Compound & System & Functional & Remark & Result \\
\hline
an O vacancy near the interface of GeO2 on Ge(001) & 0.6 Å into the amorphous GeO2 from interface 1, total charge +1, reaction: among the atoms of Ge-H-Ge, a step that breaks Ge-H and forms Ge-Ge and O-H & r²SCAN + harmonic transition-state theory & one path at one site in one model; a more direct path may be much lower; may include a change elsewhere in the stack; more than one step, with one saddle converged; only H's modes are counted; no tunnelling; not checked against measurements & hydrogen-to-deuterium isotope effect on the forward reaction rate at 125 °C 2.1; hydrogen-to-deuterium isotope effect on the forward reaction rate at 400 °C 1.7 \\
an N dangling bond (backed by two Si) near the interface of Si3N4 on the polar faces of Al0.25Ga0.75N & 1.8 Å into the amorphous Si3N4 from interface 2, the N face, (000-1), of Al0.25Ga0.75N against Si3N4, total charge 0, reaction: among the atoms of N• + H2, a step that breaks N-H and N-H and forms N-Si, N-H and Si-H & r²SCAN + harmonic transition-state theory & one path at one site in one model; a more direct path may be much lower; only H's modes are counted; no tunnelling; not checked against measurements & hydrogen-to-deuterium isotope effect on the forward reaction rate at 125 °C 4.0; hydrogen-to-deuterium isotope effect on the forward reaction rate at 400 °C 2.4 \\
an O vacancy near the interface of monoclinic HfO2(001) on amorphous SiO2 & 0.8 Å into the monoclinic HfO2 from interface 2, total charge +1, reaction: H in the O vacancy → the vacancy + H on a nearby anion & r²SCAN + harmonic transition-state theory & one path at one site in one model; only H's modes are counted; no tunnelling; not checked against measurements & hydrogen-to-deuterium isotope effect on the forward reaction rate at 125 °C 1.9; hydrogen-to-deuterium isotope effect on the forward reaction rate at 400 °C 1.6; hydrogen/deuterium rate ratio of the back reaction at 125 °C 4.8; hydrogen/deuterium rate ratio of the back reaction at 400 °C 2.7 \\
a regular O atom near the interface of amorphous HfO2 on amorphous In3GaZn2O8 & 2.5 Å into the amorphous In3GaZn2O8 from interface 1, total charge +1, reaction: O-H → H on another O, sought towards the channel's middle & r²SCAN + harmonic transition-state theory & one path at one site in one model; only H's modes are counted; no tunnelling; not checked against measurements & hydrogen-to-deuterium isotope effect on the forward reaction rate at 125 °C 3.4; hydrogen-to-deuterium isotope effect on the forward reaction rate at 400 °C 2.2; hydrogen/deuterium rate ratio of the back reaction at 125 °C 3.0; hydrogen/deuterium rate ratio of the back reaction at 400 °C 2.0 \\
oxygen vacancy near the a-Al$_{2}$O$_{3}$/β-Ga$_{2}$O$_{3}$($\bar{2}$01) interface & 3.1 Å into the amorphous Al2O3 from interface 1, total charge +1, reaction: H in the O vacancy → the vacancy + H on a nearby anion & r²SCAN + harmonic transition-state theory & one path at one site in one model; the reactants have a lower arrangement; only H's modes are counted, with one too many at the saddle; no tunnelling; not checked against measurements & hydrogen-to-deuterium isotope effect on the forward reaction rate at 125 °C 0.6; hydrogen-to-deuterium isotope effect on the forward reaction rate at 400 °C 0.8 \\
near-interface Si dangling bond with three N back-bonds at Si$_{3}$N$_{4}$ on both polar faces of GaN & 5.1 Å into the amorphous Si3N4 from interface 2, the N face, (000-1), of GaN against Si3N4, total charge 0, reaction: Si• + NH3 → Si-NH2 + H & r²SCAN + harmonic transition-state theory & one path at one site in one model; the bonds that change differ from those named; the released atom ends up bonded, not free; a carrier stays in the bands, so the reacting atoms have another charge; only H's modes are counted; no tunnelling; not checked against measurements & hydrogen-to-deuterium isotope effect on the forward reaction rate at 125 °C 4.1; hydrogen-to-deuterium isotope effect on the forward reaction rate at 400 °C 2.4; hydrogen/deuterium rate ratio of the back reaction at 125 °C 3.7; hydrogen/deuterium rate ratio of the back reaction at 400 °C 2.3 \\
a C dangling bond (backed by three Si) near the interface of SiO2 on 4H-SiC(11-20) & 0.8 Å into the 4H-SiC from interface 1, total charge 0, reaction: C• + H2 → C-H + H & r²SCAN + harmonic transition-state theory & one path at one site in one model; only H's modes are counted; no tunnelling; the same calculation in HSE06 missed its lab check & hydrogen-to-deuterium isotope effect on the forward reaction rate at 125 °C 4.4; hydrogen-to-deuterium isotope effect on the forward reaction rate at 400 °C 2.8; hydrogen/deuterium rate ratio of the back reaction at 125 °C 2.6; hydrogen/deuterium rate ratio of the back reaction at 400 °C 2.0 \\
V_O near the Al$_{2}$O$_{3}$/Al$_{0.25}$Ga$_{0.75}$N(0001) interface & 1.1 Å into the amorphous Al2O3 from interface 1, the Ga face, (0001), of Al0.25Ga0.75N against Al2O3, total charge +1, reaction: H in the O vacancy → the vacancy + H on a nearby anion & r²SCAN + harmonic transition-state theory & one path at one site in one model; only H's modes are counted, with one too many at the saddle; no tunnelling; not checked against measurements & hydrogen-to-deuterium isotope effect on the forward reaction rate at 125 °C 0.4; hydrogen-to-deuterium isotope effect on the forward reaction rate at 400 °C 0.6 \\